Simulation summary

formula & space group & method & result \\
\hline
orthorhombic Al$_5$GaZn$_6$ & No. 65 & r²SCAN & number of 3d electrons per zinc atom in filled states 9.9; band center ε_3d − E$_F$ of occupied Zn states -7.98 eV; number of 4s electrons per gallium atom in filled states 1.3; band center ε_4s − E$_F$ of occupied Ga states -6.42 eV; number of 4p electrons per gallium atom in filled states 2.7; band center ε_4p − E$_F$ of occupied Ga states -4.36 eV \\
trigonal V$_2$ScBaO$_8$ & No. 164 & r²SCAN & reflectance at 450 nm 10 %; reflectance at 550 nm 10 %; reflectance at 633 nm 9 %; reflectance at 650 nm 9 % \\
monoclinic ZnCo$_2$Zr$_8$ & No. 12 & r²SCAN & plasma frequency 2.43 eV; v$_F$,rms 2.97 ×10⁵ m/s; ρλ 25.8 ×10⁻¹⁶ Ω m²; smallest principal plasma frequency 1.99 eV; maximum plasma frequency 3.06 eV; resistivity × MFP along the best axis 17.4 ×10⁻¹⁶ Ω m² \\
LaCu3 & Pnma & r²SCAN & mean atoms-in-molecules (AIM) charge on La 1.37 e; mean atoms-in-molecules (AIM) charge on Cu -0.46 e \\
triclinic C$_{16}$H$_{12}$I$_2$N$_4$O$_2$ & No. 2 & r2SCAN+rVV10 & number of 2p electrons per nitrogen atom in filled states 3.3; band center ε_2p − E$_{VBM}$ of occupied N states -4.93 eV; number of 5p electrons per iodine atom in filled states 4.9; band center ε_5p − E$_{VBM}$ of occupied I states -2.05 eV \\
trigonal GaRh$_3$Hf$_2$ & No. 164 & r²SCAN & imaginary part of the dielectric constant due to interband transitions at 3 eV 15; imaginary part of the dielectric constant due to interband transitions at 5 eV 13 \\
monoclinic La$_6$GeAs$_2$Se$_3$ & No. 12 & r2SCAN+rVV10 & plasma frequency 3.53 eV; v$_F$,rms 6.59 ×10⁵ m/s; ρλ 26.7 ×10⁻¹⁶ Ω m²; smallest principal plasma frequency 3.45 eV; maximum plasma frequency 3.58 eV; resistivity × MFP along the best axis 25.8 ×10⁻¹⁶ Ω m² \\
tetragonal Hf$_2$ScSi$_2$ & No. 127 & r²SCAN & average volume per atom 18.2 Å³ per atom \\
CaRh2GaSi & I4mm & r²SCAN & elastic stiffness C11 191 GPa; elastic stiffness C12 91.4 GPa; elastic stiffness C13 75.8 GPa; elastic stiffness C33 154 GPa; elastic stiffness C44 56.1 GPa; elastic stiffness C66 92.4 GPa \\
beta-HfNBr & R-3m & r2SCAN+rVV10 & hole effective mass m$_h$* in the (001) plane 1.9 m_e; hole effective mass along c 0.56 m_e \\
triclinic C$_{15}$H$_{18}$N$_2$ & No. 2 & r2SCAN+rVV10 & bulk modulus B 11 GPa \\
Ca2La3YTe6 & C2/m & r2SCAN+rVV10 & electric field gradient (EFG) V$_{zz}$ at calcium nuclei -0.10 ×10²¹ V/m²; electric field gradient asymmetry η at the calcium nucleus 0.31; unsigned quadrupole coupling constant (QCC) of Ca 0.103 MHz; highest Ca NQR frequency 0.022 MHz; electric field gradient (EFG) V$_{zz}$ at yttrium nuclei 0.73 ×10²¹ V/m²; electric field gradient asymmetry η at the yttrium nucleus 0.58 \\
Ba3Pt4Ga2 & C2/m & r²SCAN & density of states at the Fermi level 0.40 per eV per atom \\
V2Co3Ru & Cmmm & r²SCAN & number of 3d electrons per vanadium atom in filled states 4.0; band center ε_3d − E$_F$ of occupied V states -2.23 eV; number of 3d electrons per cobalt atom in filled states 7.7; band center ε_3d − E$_F$ of occupied Co states -2.61 eV; number of 4d electrons per ruthenium atom in filled states 7.4; band center ε_4d − E$_F$ of occupied Ru states -3.35 eV \\
monoclinic ScBiO$_4$ & No. 13 & r2SCAN shifted to the HSE06 gap & n(589 nm) at 37° from c 2.27; b-axis refractive index at 589 nm 2.33; principal refractive index at 589 nm (38° from a) 2.41 \\
Y6C2OS3 & C2/m & r²SCAN & nearest-neighbour Y–C distance 2.50 Å; nearest-neighbour Y–O distance 2.54 Å; nearest-neighbour Y–S distance 2.75 Å \\
rhombohedral Sn$_2$GaRh$_4$Y & No. 166 & r²SCAN & reflectance at 450 nm 47 %; reflectance at 550 nm 45 %; reflectance at 633 nm 48 %; reflectance at 650 nm 50 % \\
C6H4Cl2N2NiO & P2/c & r2SCAN+rVV10 & mean Ni spin magnetic moment including the spin polarization it induces 2 μB \\
tetragonal Al$_4$GaBa$_2$Si$_3$ & No. 115 & r²SCAN & nearest-neighbour Al–Si distance 2.63 Å; nearest-neighbour Ga–Al distance 2.64 Å; nearest-neighbour Ba–Ga distance 3.40 Å \\
Ni-Zn-In compound Ni4ZnIn & C2/m, No. 12 & r²SCAN & width of the hyperbolic frequency range 0.00 eV; average interband contribution to Im(ε) in the 800–2500 nm range 32 \\
orthorhombic RhYGe & No. 62 & r²SCAN & plasma frequency 3.04 eV; v$_F$,rms 4.14 ×10⁵ m/s; ρλ 22.9 ×10⁻¹⁶ Ω m²; smallest principal plasma frequency 2.58 eV; maximum plasma frequency 3.50 eV; resistivity × MFP along the best axis 16.8 ×10⁻¹⁶ Ω m² \\
monoclinic C$_7$H$_4$N$_4$S & No. 14 & r2SCAN+rVV10 & average electron effective mass 5.80 m_e \\
tetragonal AuSmSb$_2$ & No. 129 & r2SCAN+rVV10 & mean atoms-in-molecules (AIM) charge on Sm 1.54 e; mean atoms-in-molecules (AIM) charge on Au -0.58 e; mean atoms-in-molecules (AIM) charge on Sb -0.48 e \\
triclinic C$_{18}$H$_{28}$N$_2$O$_2$ & No. 2 & r2SCAN+rVV10 & nearest-neighbour H–O distance 1.00 Å; nearest-neighbour C–H distance 1.09 Å; nearest-neighbour C–O distance 1.36 Å; nearest-neighbour C–C distance 1.39 Å; nearest-neighbour C–N distance 1.47 Å \\